Simulation summary

Crystal & System & Method & Remark & Result \\
\hline
F-covered anatase TiO$_{2}$(101) surface with 5.2 nm⁻² terminal and 5.2 nm⁻² bridging F & O atom (bonded to H and C; donating an H bond to F) of intact adsorbed HCOOH, coverage 0.86 per nm² & r2SCAN ΔSCF on r2SCAN+rVV10 geometries & not checked against measurements & ΔBE(O 1s) vs. O bonded to H and C in HCOOH(g) 0.16 eV; initial-state part of the O 1s BE shift, referenced to O bonded to H and C in gaseous HCOOH 1.85 eV; final-state (screening) part of the O 1s shift relative to O bonded to H and C in gaseous HCOOH -1.69 eV \\
amorphous phase of In-Ga-Zn-O with 1:1:4 cation stoichiometry & O atom (bonded to 1 In, 1 Ga and 1 Zn; 3.95 Å from the defect) at interstitial H (charge -1; as a hydroxyl; nearest metals Zn at 2.4 Å, Ga at 2.6 Å, Zn at 2.6 Å, Ga at 2.7 Å and Zn at 2.8 Å) & r²SCAN & such values missed their lab check; a learned potential made the glass; the structure isn't a minimum in HSE06; it may ionize in a larger cell; metals trap two of the electrons, and in HSE06 such forms are almost never as stable as charge +1; includes a lasting rearrangement of the glass & C_Q (e²qQ/h) of ¹⁷O 3.84 MHz; electric field gradient asymmetry parameter 0.68 \\